Simulation summary

Q: What does r2SCAN-D4//ωB97X-D3(BJ) give for the ligand-exchange reaction Ir(acac)(CO)2 + SiH2Cl2 → IrCl(CO)2 + SiH2ClOC(CH3)(CHC(CH3)(O)) in the gas phase (acac: acetylacetonate) (remark: not checked against measurements)?
A: The H(TS) − ΣH(isolated starting reactants) at 298 K for step 1 of 2 on the singlet path is 84.7 kJ/mol.